When Zr2CrAu (Fm-3m, cubic) is calculated with HSE12s (remark: doubtful: a missing or small moment may come from starting with too little spin, or none), the density of states within about 0.2 eV of the Fermi level is 1.012 states/eV per atom, the mean Fermi velocity is 2.909 10⁵ m/s, the shear modulus (Hill average) is 45.13 GPa, the Young's modulus (Hill average) is 122.6 GPa, the elastic constant C11 is 211.8 GPa and the elastic constant C12 is 110.0 GPa.
We ran HSE06 on MgZr3 (I4/mmm, tetragonal) ((001)-plane biaxial strain: +1.5%) (remark: doubtful: the average over energy may be far from the value at the Fermi level itself, and can even change the other way) and found that its density of states within about 0.2 eV of the Fermi level is 0.578 states/eV per atom.
We ran LDA on MgAgZn2 (I4/mmm) and found that its density of states within about 0.2 eV of the Fermi level is 0.228 states/eV per atom and its mean Fermi velocity is 10.89 10⁵ m/s.
When PdCu4Sn (F-43m) is calculated with MVS, the density of states within about 0.2 eV of the Fermi level is 0.477 states/eV per atom.
We ran r2SCAN+D3(BJ)-ATM on Ta3S2 (I4/mmm, tetragonal) and found that its density of states within about 0.2 eV of the Fermi level is 0.427 states/eV per atom.
We ran PBEsol on Ru2PtNi (Cmmm, orthorhombic) ((100)-plane biaxial strain: +1.6%) and found that its density of states within about 0.2 eV of the Fermi level is 1.526 states/eV per atom, its mean Fermi velocity is 3.450 10⁵ m/s, its Drude plasma energy (mean over directions) is 7.410 eV, its resistivity times mean free path, ρλ (mean over directions) is 4.224 10⁻¹⁶ Ω m², its energy relative to the unstrained cell is 9.792 meV/atom and its mean in-plane stress, positive in tension is 7.234 GPa.
When AlZr2Sn (I4/mmm, tetragonal) is calculated with HSE06, the density of states within about 0.2 eV of the Fermi level is 0.492 states/eV per atom, the mean Fermi velocity is 6.659 10⁵ m/s, the shear modulus (Hill average) is 33.97 GPa, the Young's modulus (Hill average) is 92.33 GPa, the elastic constant C11 is 125.2 GPa and the elastic constant C12 is 121.7 GPa.
When Sc2ZrAg3 (P4/mmm, tetragonal) (with the lattice vectors of Sc2ZrPd3) is calculated with r2SCAN, the density of states within about 0.2 eV of the Fermi level is 0.879 states/eV per atom, the Drude plasma energy (mean over directions) is 4.884 eV, the Drude plasma energy (in the basal plane) is 5.119 eV, the Drude plasma energy (along c) is 4.378 eV, the resistivity times mean free path, ρλ (mean over directions) is 9.203 10⁻¹⁶ Ω m² and the resistivity times mean free path, ρλ (in the basal plane) is 8.360 10⁻¹⁶ Ω m².
We ran r2SCAN on TiZr (I4/mmm, tetragonal) and found that its density of states within about 0.2 eV of the Fermi level is 1.443 states/eV per atom.
When HfPd6Zn (P4/mmm, tetragonal) (under biaxial strain of +1.5% in the (001) plane, other dimensions fixed) is calculated with WC, the density of states within about 0.2 eV of the Fermi level is 0.843 states/eV per atom.
When In2C (P63/mmc, hexagonal) is calculated with TM, the density of states within about 0.2 eV of the Fermi level is 0.103 states/eV per atom.
We ran r2SCAN on NiZn3 (I4/mmm) (on the lattice of NiAu3) and found that its density of states within about 0.2 eV of the Fermi level is 0.411 states/eV per atom, its mean Fermi velocity is 7.784 10⁵ m/s, its largest spin moment on one atom is 0.000 μB, its Drude plasma energy (mean over directions) is 6.751 eV, its Drude plasma energy (in the basal plane) is 6.893 eV and its Drude plasma energy (along c) is 6.458 eV.